Simulation summary

With DFT (r2SCAN), we obtain for ScZrPt$_4$Si$_2$ [Amm2] an electronic DOS at the Fermi energy of 0.29 per eV per atom. Calculations on ordered Mg$_{0.5}$Zn$_{0.5}$Rh$_3$ [C2/m] with DFT (r2SCAN) yield an electronic DOS at the Fermi energy of 0.65 per eV per atom. Calculations on Ti$_2$Pd$_8$Sb [C2/m] with DFT (r2SCAN) yield an electronic DOS at the Fermi energy of 0.55 per eV per atom. Calculations on SrIrZn$_2$ [R3m] with DFT (r2SCAN) yield an electronic DOS at the Fermi energy of 0.46 per eV per atom. Calculations on Ba$_2$AgZrS$_5$ [Cmc2$_1$] with r2SCAN+rVV10 yield an electronic DOS at the Fermi energy of 0.31 per eV per atom. Calculations on YPdZnIn [F-43m] with DFT (r2SCAN) yield an electronic DOS at the Fermi energy of 0.37 per eV per atom. Calculations on Ni$_6$Ir$_2$Si [C2/m] with DFT (r2SCAN) yield an electronic DOS at the Fermi energy of 0.87 per eV per atom. With DFT (r2SCAN), we obtain for La$_3$Mg$_3$IrIn$_2$ [P-62m] an electronic DOS at the Fermi energy of 1.03 per eV per atom. Calculations on Ti2RuPt5 [Pbam] with DFT (r2SCAN) yield an electronic DOS at the Fermi energy of 0.56 per eV per atom. With DFT (r2SCAN), we obtain for Ti$_4$CrIr$_3$ [P4/mmm] an electronic DOS at the Fermi energy of 0.79 per eV per atom. With DFT (r2SCAN), we obtain for Cr$_5$Rh$_6$Si [Immm] an electronic DOS at the Fermi energy of 0.65 per eV per atom. Calculations on Sc4RhGe8 [Pmm2] with DFT (r2SCAN) yield an electronic DOS at the Fermi energy of 0.37 per eV per atom. With DFT (r2SCAN), we obtain for Ba$_2$PdCuSn$_4$ [Amm2] an electronic DOS at the Fermi energy of 0.42 per eV per atom. With DFT (r2SCAN), we obtain for Ce$_4$B$_2$N$_5$ [C2/m] an electronic DOS at the Fermi energy of 0.59 per eV per atom. With DFT (r2SCAN), we obtain for BaCaIn2Sn2 [P-3m1] an electronic DOS at the Fermi energy of 0.36 per eV per atom. With DFT (r2SCAN), we obtain for La4Ir2Au [Pnma] an electronic DOS at the Fermi energy of 0.62 per eV per atom.